Computed values

We ran HSE06 on Na$_2$ScH$_5$ (No. 123) and found that its ΔE$_f$ is -0.19 eV atom⁻¹.
When Mg2GeO4 (Fd-3m) is calculated with LDA (remark: doubtful: it includes the strain energy of another functional's geometry), the ΔE$_f$ is -2.67 eV atom⁻¹.
When Li$_2$MgC$_2$O$_6$ (No. 148) is calculated with r2SCAN, the ΔE$_f$ is -2.14 eV atom⁻¹.
When HoSeH (No. 187) is calculated with PET-OMat-S (machine-learned potential) (remark: not the ground state), the ΔE$_f$ is -1.45 eV atom⁻¹.
When H$_4$Pb$_2$CuO$_4$Br$_2$ (No. 99) is calculated with r2SCAN, the ΔE$_f$ is -1.12 eV atom⁻¹.
When NaFe2BiO6 (R3) (spins ferromagnetic) is calculated with PBEsol, the ΔE$_f$ is -1.34 eV atom⁻¹.
When VTaCSe$_2$ (No. 156) is calculated with RPA@r²SCAN, the ΔE$_f$ is -0.79 eV atom⁻¹.
We ran r²SCAN+rVV10 on HfZrSnO6 (I4mm) (remark: doubtful: it includes the strain energy of another functional's geometry) and found that its ΔE$_f$ is -3.13 eV atom⁻¹.
When Pt$_7$Ge (No. 225) is calculated with AM05 (remark: doubtful: it includes the strain energy of another functional's geometry), the ΔE$_f$ is -0.15 eV atom⁻¹.
When BaAgCuPb$_2$ (No. 129) is calculated with HSE06, the ΔE$_f$ is -0.29 eV atom⁻¹.
When PbGeAs$_2$ (No. 122) is calculated with LDA (remark: doubtful: it includes the strain energy of another functional's geometry), the ΔE$_f$ is 0.14 eV atom⁻¹.
When MgMoN2 (P63/mmc) is calculated with PET-OMat-S (machine-learned potential), the ΔE$_f$ is -0.95 eV atom⁻¹.
We ran MACE-MPA-0 (machine-learned potential) on Si$_2$ZrGeO$_8$ (No. 121) and found that its ΔE$_f$ is -2.42 eV atom⁻¹.
When Ta$_2$Re$_4$Mo (No. 12) is calculated with r2SCAN, the ΔE$_f$ is -0.14 eV atom⁻¹.
Measurements on GaS (hexagonal, P63/mmc) find a formation enthalpy of -209.2 kJ/mol, or -1.084 eV/atom (298 K). When gallium(II) sulfide (No. 194) (wurtzite-type initial configuration) is calculated with LDA (remark: doubtful: it includes the strain energy of another functional's geometry), the ΔE$_f$ is -0.46 eV atom⁻¹.
When TiIr2B4 (Immm) is calculated with SCAN+rVV10 (remark: doubtful: it includes the strain energy of another functional's geometry), the ΔE$_f$ is -0.53 eV atom⁻¹.
We ran PBEsol on Y$_2$Pt$_4$MgGa (No. 164) and found that its ΔE$_f$ is -1.03 eV atom⁻¹.
When Ni$_3$Au$_2$Ga$_2$ (No. 166) is calculated with BEEF-vdW, the ΔE$_f$ is -0.19 eV atom⁻¹.
We ran r2SCAN on wolframite indium tantalate and found that its ΔE$_f$ is -2.66 eV atom⁻¹.
When ScZn$_2$SbO$_6$ (No. 146) is calculated with r2SCAN, the ΔE$_f$ is -2.23 eV atom⁻¹.
We ran HSE06 on Ge$_2$Si$_7$C (No. 160) (remark: doubtful: it includes the strain energy of another functional's geometry) and found that its ΔE$_f$ is 0.22 eV atom⁻¹.
When MgCdZn4S6 (P3m1) is calculated with HSE06, the ΔE$_f$ is -0.99 eV atom⁻¹.
We ran PBEsol on ScIn$_2$Ga$_2$N$_5$ (No. 160) and found that its ΔE$_f$ is -0.53 eV atom⁻¹.
We ran LDA on CdMnTe$_2$ (No. 160) (remark: not the ground state) and found that its ΔE$_f$ is -0.12 eV atom⁻¹.